DFT results

Within HISS, a substitutional nitrogen impurity (N_O) in amorphous InGaZnO₄ prepared by melt quenching at 270 K/ps (oxygen site, original nearest neighbors: Ga 1.82 Å, In 2.14 Å, In 2.32 Å) (remark: a learned potential made the glass; not checked against measurements, and a related check on crystals missed; one site in one model) is found to have an incorporation energy of ½N₂ into the O vacancy (initial charge 0, final charge -1, Fermi energy at the CBM, negative if exothermic) of -0.12 eV and an incorporation energy of ½N₂ into the O vacancy (initial charge +2, final charge -1, Fermi energy at the CBM, negative if exothermic) of -0.65 eV.